NaPd6Ag (P63/mmc)
functional: r2SCAN meta-GGA
mean atomic volume: 15.5 Å3/atom